First-principles data

When cubic AgOSc3 (Pm-3m, #221) is calculated with r2SCAN, the wavelength (dip in reflectance) is 420 nm and the reflectance (dip in reflectance) is 32 %.

We ran r2SCAN on hexagonal AuInTi (P6_3/mmc, #194) and found that its wavelength (dip in reflectance) is 540 nm and its reflectance (dip in reflectance) is 43 %.

When Mg2Ti2Ir3 (R-3m) is calculated with r2SCAN, the wavelength (dip in reflectance) is 460 nm and the reflectance (dip in reflectance) is 42 %.

When LuV2Al20 (Fd-3m) is calculated with r2SCAN, the wavelength (dip in reflectance) is 400 nm and the reflectance (dip in reflectance) is 64 %.

When hexagonal C2MnY (P6_3/mmc, #194) is calculated with r2SCAN, the wavelength (dip in reflectance) is 540 nm and the reflectance (dip in reflectance) is 30 %.

We ran r2SCAN on monoclinic AgCoSe2 (P2_1/m, #11) and found that its wavelength (dip in reflectance) is 450 nm and its reflectance (dip in reflectance) is 37 %.

When antiperovskite MgCo3C (Pm-3m) is calculated with r2SCAN, the wavelength (dip in reflectance) is 520 nm and the reflectance (dip in reflectance) is 50 %.

We ran r2SCAN on orthorhombic LaSi3Y (Cmcm, #63) and found that its wavelength (dip in reflectance) is 430 nm and its reflectance (dip in reflectance) is 38 %.

When hexagonal SbZr (P6_3/mmc, #194) is calculated with r2SCAN+rVV10, the wavelength (dip in reflectance) is 410 nm and the reflectance (dip in reflectance) is 42 %.

When tetragonal Cu4PdSb3Sr2 (P-4m2, #115) is calculated with r2SCAN, the wavelength (dip in reflectance) is 480 nm and the reflectance (dip in reflectance) is 40 %.

We ran r2SCAN on cubic CrMnPtZn (F-43m, #216) and found that its wavelength (dip in reflectance) is 410 nm and its reflectance (dip in reflectance) is 39 %.

When monoclinic Ag2La3Sn4 (C2/m, #12) is calculated with r2SCAN, the wavelength (dip in reflectance) is 450 nm and the reflectance (dip in reflectance) is 44 %.

We ran r2SCAN on cubic Al2OTi3 (P4_132, #213) and found that its wavelength (dip in reflectance) is 390 nm and its reflectance (dip in reflectance) is 43 %.

When YPd3Zn2 (P6/mmm) is calculated with r2SCAN, the wavelength (dip in reflectance) is 620 nm and the reflectance (dip in reflectance) is 58 %.

We ran r2SCAN on ErIr3B2 (P6/mmm) and found that its wavelength (dip in reflectance) is 680 nm and its reflectance (dip in reflectance) is 51 %.

When Sr2Zn3In (Cm) is calculated with r2SCAN, the wavelength (dip in reflectance) is 420 nm and the reflectance (dip in reflectance) is 46 %.

When tetragonal HfMgNi2 (P4/mmm, #123) is calculated with r2SCAN, the wavelength (dip in reflectance) is 410 nm and the reflectance (dip in reflectance) is 39 %.

We ran r2SCAN on orthorhombic PdRh2Zr3 (Cmmm, #65) and found that its wavelength (dip in reflectance) is 470 nm and its reflectance (dip in reflectance) is 33 %.

We ran r2SCAN on tetragonal Au3CaGe (I4mm, #107) and found that its wavelength (dip in reflectance) is 690 nm and its reflectance (dip in reflectance) is 58 %.

We ran r2SCAN+rVV10 on monoclinic As2La4SnTe (P2/m, #10) and found that its wavelength (dip in reflectance) is 740 nm and its reflectance (dip in reflectance) is 31 %.

We ran r2SCAN+rVV10 on monoclinic GeLa4PSe2 (P2/m, #10) and found that its wavelength (dip in reflectance) is 580 nm and its reflectance (dip in reflectance) is 25 %.

When hexagonal DyNiSn (P-62m, #189) is calculated with r2SCAN, the wavelength (dip in reflectance) is 480 nm and the reflectance (dip in reflectance) is 43 %.

We ran r2SCAN+rVV10 on tetragonal BiCoLaSn2 (P4/mmm, #123) and found that its wavelength (dip in reflectance) is 410 nm and its reflectance (dip in reflectance) is 54 %.

We ran r2SCAN on cubic Ca6In2O (Fm-3m, #225) and found that its wavelength (dip in reflectance) is 480 nm and its reflectance (dip in reflectance) is 44 %.

We ran r2SCAN on rhombohedral Ag2Al3 (R-3m, #166) and found that its wavelength (dip in reflectance) is 440 nm and its reflectance (dip in reflectance) is 72 %.

When orthorhombic Ba2N2PtRh (Pmmm, #47) is calculated with r2SCAN, the wavelength (dip in reflectance) is 520 nm and the reflectance (dip in reflectance) is 28 %.

When Co2PtTe4 (Fd-3m) is calculated with r2SCAN, the wavelength (dip in reflectance) is 460 nm and the reflectance (dip in reflectance) is 46 %.

When tetragonal Mg4Y (I4/m, #87) is calculated with r2SCAN, the wavelength (dip in reflectance) is 660 nm and the reflectance (dip in reflectance) is 61 %.

We ran r2SCAN on trigonal HLaPdSb (P3m1, #156) and found that its wavelength (dip in reflectance) is 660 nm and its reflectance (dip in reflectance) is 28 %.

We ran r2SCAN+rVV10 on tetragonal AgGeMg2Te4 (I-42m, #121) and found that its wavelength (dip in reflectance) is 520 nm and its reflectance (dip in reflectance) is 21 %.

When Ba3Sr2Al5Sn (P-6m2) is calculated with r2SCAN, the wavelength (dip in reflectance) is 480 nm and the reflectance (dip in reflectance) is 45 %.

We ran r2SCAN on CsC6 (P63/mmc) and found that its wavelength (dip in reflectance) is 450 nm and its reflectance (dip in reflectance) is 5 %.